According to DFT (r2SCAN), monoclinic Fe2Pt in #12 has an electronic density of states at the Fermi level N(EF) of 0.66 per eV per atom.
At the r²SCAN+rVV10 level, trigonal barium bisulfide (Ba(SH)2) in #164 shows an effective mass of electrons of 0.66 mₑ.
According to r²SCAN+rVV10, monoclinic Rb2LaCeTe4 in #10 has an effective mass of electrons of 26.00 mₑ.
According to DFT (r2SCAN), Lu15YO24 in C2 has an average volume of lutetium atoms by Bader partitioning of 12.3 Å³, an average volume of yttrium atoms by Bader partitioning of 12.7 Å³ and an average volume of oxygen atoms by Bader partitioning of 15.1 Å³.
According to DFT (r2SCAN), SrV3O9 in C2221 has an effective mass of electrons of 6.50 mₑ.
At the r²SCAN+rVV10 level, monoclinic InRhF6 in #12 shows a hole effective mass along a direction 13° from [10−1] of 5.6 mₑ and a hole effective mass along a direction 14° from [101] of 13 mₑ.
At the r²SCAN+U level, Li3Ti2V2O8 in C2/m shows a calculated min. direct gap of 0.60 eV.
According to r²SCAN+U, Mg2FeNbO6 in R3 has an average volume of magnesium atoms by Bader partitioning of 4.7 Å³, an average volume of iron atoms by Bader partitioning of 7.9 Å³, an average volume of niobium atoms by Bader partitioning of 9.0 Å³ and an average volume of oxygen atoms by Bader partitioning of 13.3 Å³.